DFT results

Compound; Space group; Case; Functional; Remark; Result
ordered Sn0.2Si0.8C; P3m1; neutral C monovacancy (site 4 of 5), pure-element reservoirs, 30-atom supercell; PBE; -; formation energy 4.2 eV
Ga2TeSSe; Cc; -; MACE-MPA-0 (machine-learned potential); -; "Voigt–Reuss–Hill shear modulus 17.78 GPa; VRH Young's modulus 44.56 GPa; ω_max(Γ) of the simulation cell 290.6 cm-1; enthalpy of mixing ΔH_mix from the Cc end members Ga2S2Se and Ga2Te2Se 26.99 meV per atom; isotropic Poisson ratio (VRH) 0.253; v_L (polycrystal) 3.430 km/s"
Li2CS2O; Cc; -; PBEsol; doubtful; CBM effective mass 1.49 m_e
TaAsBr; -; neutral Br monovacancy in a sheet, pure-element reservoirs, 36-atom supercell; PBE; -; formation energy 1.1 eV